Simulation summary

At the r2SCAN level, monoclinic Zr2Co2Ga in No. 15 shows a mean atomic spin moment of cobalt including its induced spin density of 0.55 μ_B.